Computed values

Q: What does DFT-r2SCAN give for tetragonal La₂RuAgN in No. 123?
A: The N quadrupolar coupling constant CQ (absolute value) is 1.55 MHz and the highest nuclear quadrupole resonance frequency of nitrogen is 1.16 MHz.

Q: What does r2SCAN+U+rVV10 give for tetragonal Cs₂CuMnI₆ in No. 139?
A: The Cu quadrupolar coupling constant CQ (absolute value) is 26.5 MHz, the highest nuclear quadrupole resonance frequency of copper is 13.3 MHz, the EFG Vzz (Mn) is -5.68 ×10²¹ V/m², the asymmetry parameter η of the Mn EFG tensor is 0.00, the Mn quadrupolar coupling constant CQ (absolute value) is 45.3 MHz and the highest nuclear quadrupole resonance frequency of manganese is 13.6 MHz.

Task: estimate the DFT-r2SCAN result for Sc4ZnGa in P21/m.
Answer: Ga quadrupolar coupling constant CQ (absolute value) 12.5 MHz and highest nuclear quadrupole resonance frequency of gallium 7.14 MHz

Q: What does DFT-r2SCAN give for monoclinic NaCa₂OsO₆ in No. 14?
A: The Ca quadrupolar coupling constant CQ (absolute value) is 2.59 MHz and the highest nuclear quadrupole resonance frequency of calcium is 0.504 MHz.

Task: estimate the r2SCAN+rVV10 result for monoclinic CsHgScI₆ in No. 5.
Answer: Sc quadrupolar coupling constant CQ (absolute value) 15.7 MHz and highest nuclear quadrupole resonance frequency of scandium 3.35 MHz

Q: What does DFT-r2SCAN give for tetragonal Ca₂Pd₄Sn₃As in No. 115?
A: The As quadrupolar coupling constant CQ (absolute value) is 68.5 MHz and the highest nuclear quadrupole resonance frequency of arsenic is 34.2 MHz.

Task: estimate the DFT-r2SCAN result for orthorhombic LiZn₂ReN₄ in No. 31.
Answer: Zn quadrupolar coupling constant CQ (absolute value) 2.25 MHz, highest nuclear quadrupole resonance frequency of zinc 0.601 MHz, EFG Vzz (Re) -8.70 ×10²¹ V/m², asymmetry parameter η of the Re EFG tensor 0.40, Re quadrupolar coupling constant CQ (absolute value) 408 MHz and highest nuclear quadrupole resonance frequency of rhenium 119 MHz

Task: estimate the DFT-r2SCAN result for tetragonal CoRh₂InB in No. 123.
Answer: B quadrupolar coupling constant CQ (absolute value) 0.111 MHz and highest nuclear quadrupole resonance frequency of boron 0.061 MHz

Q: What does DFT-r2SCAN give for rhombohedral Ni₃InSnS₂ in No. 166?
A: The In quadrupolar coupling constant CQ (absolute value) is 402 MHz, the highest nuclear quadrupole resonance frequency of indium is 67.1 MHz, the EFG Vzz (Sn) is -26.9 ×10²¹ V/m², the asymmetry parameter η of the Sn EFG tensor is 0.00, the EFG Vzz (S) is -2.53 ×10²¹ V/m² and the asymmetry parameter η of the S EFG tensor is 0.00.

Q: What does DFT-r2SCAN give for tetragonal Zr₂Ni₂SnSb in No. 122?
A: The Sb quadrupolar coupling constant CQ (absolute value) is 17.1 MHz and the highest nuclear quadrupole resonance frequency of antimony is 5.14 MHz.

Q: What does DFT-r2SCAN give for orthorhombic YRhCu in No. 63?
A: The Cu quadrupolar coupling constant CQ (absolute value) is 29.0 MHz and the highest nuclear quadrupole resonance frequency of copper is 14.5 MHz.

Task: estimate the DFT-r2SCAN result for orthorhombic Ti₂GeO₆ in No. 72.
Answer: Ge quadrupolar coupling constant CQ (absolute value) 2.00 MHz and highest nuclear quadrupole resonance frequency of germanium 0.323 MHz

Q: What does DFT-r2SCAN give for BaNiGe3 in Cmcm?
A: The Ni quadrupolar coupling constant CQ (absolute value) is 1.78 MHz and the highest nuclear quadrupole resonance frequency of nickel is 0.987 MHz.

Q: What does DFT-r2SCAN give for hexagonal BaPd₃Sn₂ in No. 183?
A: The Pd quadrupolar coupling constant CQ (absolute value) is 93.0 MHz, the highest nuclear quadrupole resonance frequency of palladium is 27.7 MHz, the EFG Vzz (Sn) is -14.6 ×10²¹ V/m² and the asymmetry parameter η of the Sn EFG tensor is 0.00.

Q: What does r2SCAN+rVV10 give for CdCON2H4Cl2 in P-1?
A: The O quadrupolar coupling constant CQ (absolute value) is 8.00 MHz and the highest nuclear quadrupole resonance frequency of oxygen is 2.30 MHz.

Task: estimate the DFT-r2SCAN result for monoclinic BaZnGaF₇ in No. 14.
Answer: Zn quadrupolar coupling constant CQ (absolute value) 5.48 MHz, highest nuclear quadrupole resonance frequency of zinc 1.50 MHz, EFG Vzz (Ga) 2.17 ×10²¹ V/m², asymmetry parameter η of the Ga EFG tensor 0.58, Ga quadrupolar coupling constant CQ (absolute value) 8.99 MHz and highest nuclear quadrupole resonance frequency of gallium 4.74 MHz